{"formula": "Mn3Fe10Au3N14", "sg": "R-3m", "xc": "r2SCAN", "energy of formation [eV per atom]": -0.1}
{"formula": "CaV3O4", "sg": "Cmmm", "xc": "r2SCAN+U", "net moment [μB per atom]": 0.0}
{"formula": "Li2TaNbO4", "sg": "Pmma", "xc": "r2SCAN+rVV10", "density [g/cm³]": 7.76, "energy above competing phases [meV/atom]": -3, "cohesive energy [eV/atom]": 6.36}
{"formula": "Li2InTe2", "sg": "P-3m1", "case": "(11-22) slab", "xc": "r2SCAN", "work function [eV]": 4.3}
{"formula": "MgTiMoO6", "sg": "P312", "xc": "r2SCAN", "volume [Å³ per atom]": 11}
{"formula": "K2C2O4·H2O", "sg": "C2/c", "xc": "r2SCAN+rVV10", "net moment [μB per atom]": 0.0}
{"formula": "BeTiN2", "sg": "Pnma", "xc": "r2SCAN", "volume [Å³ per atom]": 9}
{"formula": "Ca3MgTi2O8", "sg": "P2_1/c", "xc": "r2SCAN", "electron self-trapping energy [eV]": 0.87, "depth of the self-trapped electron's level [eV]": 2.09, "depth of the level of an electron self-trapped on Ti [eV]": 2.09}
{"formula": "BaCeO2(O2)", "sg": "P4_2/mmc", "xc": "HSE06", "calculated band gap [eV]": 3.7}
{"formula": "LiMg4Be6AlH24", "sg": "Cm", "xc": "r2SCAN", "net moment [μB per atom]": 0.0}
{"formula": "InGa3Sb3As", "sg": "R3m", "xc": "r2SCAN+rVV10", "calculated band gap [eV]": 0.3}
{"formula": "Au2TiWO6", "sg": "C2", "xc": "r2SCAN+U", "energy of formation [eV per atom]": -1.8}